Calculated properties

r²SCAN+SOC gives monoclinic In3GaN2As2 (Cm) a formation energy of -0.15 eV per atom.

PBEsol gives tetragonal Ta2Sn (I4/mmm) a formation energy of -0.06 eV per atom.

r²SCAN predicts that Ba2ZrPtO6 (Fm-3m) has a formation energy of -2.73 eV per atom.

PBEsol predicts that tetragonal ScMg6Y (P4/mmm) has a formation energy of -0.05 eV per atom.

WC predicts that monoclinic CaAs2S3O (Cm) (remark: doubtful: it includes the strain energy of another functional's geometry) has a formation energy of -0.88 eV per atom.

r²SCAN predicts that monoclinic ZnSc2GeN4 (Pm) has a formation energy of -1.02 eV per atom.

revTPSS gives tetragonal GaAl2N2P (I-4m2) (remark: doubtful: it includes the strain energy of another functional's geometry) a formation energy of -0.62 eV per atom.

PBEsol predicts that LaPd2Au4 (I4/mmm) has a formation energy of -0.51 eV per atom.

rSCAN gives rhombohedral Sc2SbTe (R3m) a formation energy of -1.18 eV per atom.

LDA gives orthorhombic Cs2SnBr2Cl2I2 (Fmmm) a formation energy of -1.54 eV per atom.

SevenNet-0 (machine-learned potential) gives cubic CaGeF6 (Fm-3m) a formation energy of -3.02 eV per atom.

PET-OMat-S (machine-learned potential) predicts that rhombohedral In3B4P4As3 (R3m) has a formation energy of 0.11 eV per atom.